{"formula": "isolated Fe(ads) at step B (triangular microfacet) of Hf(0001)", "xc": "transition-state theory on PBEsol", "remark": "the same calculation in r2SCAN+rVV10 missed its lab check on barriers; the adatom is metastable, as it's lower once it enters or rearranges the surface; a lower route may have been missed; functionals disagree on its spin", "k_terrace per path for hopping (T = 25 °C) [s⁻¹]": 4.5e+08, "k_terrace per path for hopping (T = 100 °C) [s⁻¹]": 3.1e+09, "k_terrace per path for hopping (T = 250 °C) [s⁻¹]": 2.8e+10, "k_terrace per path for hopping (T = 400 °C) [s⁻¹]": 9.7e+10}
{"formula": "amorphous gallium zinc oxide with an atomic Ga:Zn ratio of 2:1", "case": "O atom (bonded to 1 Ga and 2 Zn at 1.84 to 1.93 Å), pristine, quenched model 8", "xc": "r2SCAN meta-GGA", "remark": "such values missed their lab check; a learned potential made the glass", "nuclear quadrupole coupling constant C_Q of ¹⁷O [MHz]": 4.99, "EFG asymmetry parameter η": 0.45}
{"formula": "monoclinic HfO2", "sg": "P21/c", "case": "O monovacancy neighboring O-site S (V_O–S_O), at O sites with 3 Hf neighbors (average 2.08 Å) and 3 Hf neighbors (average 2.08 Å), spin moment 1 μB in the -1 charge state and 0 μB in the -2 charge state", "xc": "r2SCAN meta-GGA", "remark": "it has rearranged away from the named sites; one charge is never the lowest (negative U)", "generalized coordinate change ΔQ, charge states -1/-2 [amu^½ Å]": 2.82, "largest atom displacement on changing charge state, -1/-2 [angstrom]": 0.11}
{"formula": "antipolar Pbca polymorph of ZrO2 containing 3.12% scandium in its cation sublattice and 1.56% hydrogen in its anion sublattice", "case": "fully relaxed Zr31ScO63H supercell, one special quasi-random structure", "xc": "HSE06 on r2SCAN+rVV10 geometries", "remark": "not checked against measurements", "energy of the highest filled state with respect to the polar Pca2_1 phase's, with the anions as the alignment reference [eV]": -0.07, "anion-aligned conduction band edge, with the polar Pca21 phase's conduction band edge as zero [eV]": -0.18}
{"formula": "Ni(iPr-dad)2/purge/Al(CH3)3/purge thermal ALD sequence for Ni2Al3 on Ni2Al3(10-11) (Al termination)", "case": "doses: 10 Pa for 2 s then 100 Pa for 10 s, with 5 s purges, iPr-dad: 1,4-diisopropyl-1,4-diazabutadiene", "xc": "a mean-field microkinetic model on RPBE//rev-vdW-DF2 (worse than guessing on published processes)", "remark": "this model missed its lab check; the precursor already loosens a ligand as it lands; the model has no sink for the precursor's carbon, so any that stays limits growth; saturation is unsure, as dense layers rebuild the surface; no growth of Ni2Al3; that may be false, as this functional puts deposition too far uphill", "net Al growth per cycle at 100 °C [atoms/nm²]": 0.00, "net Ni growth per cycle at 100 °C [atoms/nm²]": 0.00}
{"formula": "rhombohedral LaAlO3", "sg": "R-3c", "case": "vacancy of Al, net spin 3 μB at charge +2 and 2 μB at charge +1", "xc": "HISS", "remark": "the same atoms are lower as another defect; the spin is unsure", "generalized coordinate change ΔQ, charge states +2/+1 [amu^½ Å]": 3.91, "largest atom displacement on changing charge state, +2/+1 [angstrom]": 0.27}
{"formula": "polar o-HfO2 with 6.25% of the cations replaced by La and 1.56% of the O sites left vacant as compensation", "case": "ε = -2% (biaxial), (111) film, Hf30La2O63 SQS supercell, uniform P reversal along the tetragonal-mediated path", "xc": "r2SCAN meta-GGA", "remark": "not checked against measurements", "switching barrier E_b [meV per formula unit]": 69.8, "E_reversed − E_initial (dopants fixed in place) [meV per formula unit]": 54.9, "spontaneous polarisation along c, taken as half the switched charge [μC/cm2]": 46.9}
{"formula": "gas-phase protolysis Pt(CH3)(cod)F + HF → Pt(cod)F2 + CH4", "case": "cod: 1,5-cyclooctadiene", "xc": "PW6B95-D3(BJ)//ωB97X-D3(BJ)", "remark": "the same calculation in ωB97M-V missed its lab check on activation energies", "ΔH‡(298 K) relative to separated reactants on the singlet surface [kJ mol⁻¹]": 119.7}